Calculated properties

A Sn atom (in C6H18N3Sn; bonded to 3 N, and to Si of the surface) of the adsorbed product of the step Si-H* + Sn(NMe2)4 → Si-Sn(NMe2)3* + HNMe2 on Si0.5Ge0.5(100)(2×1) surface with one hydrogen atom bonded to each end of every dimer (coverage = 0.82/nm2) was studied in r2SCAN ΔSCF on r2SCAN+rVV10 geometries (remark: its lab check passed, but had no case like this; one random arrangement of the alloy; its calibration, in a metal, may not carry over; the product may have lower forms), where its binding energy E_b of the tin 3d5/2 level with respect to the vacuum level of the surface without adsorbates (calibrated to one measured line) equals 490.16 eV.
Within HSE06 ΔSCF on r2SCAN+rVV10 geometries, a Sn atom (in C3H10NOSn; bonded to O, C and N, and to 2 O of the surface) of the adsorbed product of the step O-SnMe(NMe2)2* + H2O → O-SnMe(NMe2)(OH)* + HNMe2 (earlier: SnMe(NMe2)3 binds at O-H and loses NMe2 as HNMe2) on amorphous InGaZnO4 with 6.9 OH per nm² (coverage 0.86 per nm²) (remark: its lab check passed, but had no case like this; one small patch, and a learned potential made the glass; the surface is metastable, as it has a lower form; its calibration, in a metal, may not carry over; the product may have lower forms) is found to have a binding energy E_b of the tin 3d5/2 level with respect to the vacuum level of the surface without adsorbates (calibrated to one measured line) of 491.77 eV.
A Sn atom (in C4H12N2Sn; bonded to 2 N, and to 2 O of the surface) of the adsorbed product of the step O-H* + O-Sn(NMe2)3* → (O)2Sn(NMe2)2* + HNMe2 (earlier: Sn(NMe2)4 binds at O-H and loses NMe2 as HNMe2) on hydroxylated monoclinic HfO2 (-111) facet with 2.3 terminal OH and 2.3 μ-OH groups per nm² (coverage = 0.76/nm2) was studied in r2SCAN ΔSCF on r2SCAN+rVV10 geometries (remark: its lab check passed, but had no case like this; its calibration, in a metal, may not carry over; the product may have lower forms), where its binding energy E_b of the tin 3d5/2 level with respect to the vacuum level of the surface without adsorbates (calibrated to one measured line) equals 491.85 eV.
Within r2SCAN ΔSCF on r2SCAN+rVV10 geometries, a Sn atom (in C3H9O3Sn; bonded to 3 O, and to 2 O of the surface) of the adsorbed product of the step O-H* + Sn(OMe)4 → O-Sn(OMe)3* + MeOH on hydroxylated (0001) slab of wurtzite ZnO (bridging OH: 5.6 nm⁻²) (coverage = 0.92/nm2) (remark: its lab check passed, but had no case like this; the slab has an unscreened polarization field; the slab's own field lowers the top's lines by roughly 0.2 eV against the substrate's; its calibration, in a metal, may not carry over; the product may have lower forms) is found to have a binding energy E_b of the tin 3d5/2 level with respect to the vacuum level of the surface without adsorbates (calibrated to one measured line) of 489.66 eV.